fluorinated monoclinic ZrO2(-111), with 18.0 F per nm², etch step *ZrF5 + HF(g) → *ZrF5-F + H (on 1 O) (HF splitting its H-F bond), in-plane cell area of 1.33 nm² | r2SCAN+rVV10 (remark: a surface atom is also pulled from its site; the surface is metastable, as it has a lower form) | new Zr-F bond length in the product: 1.88 Å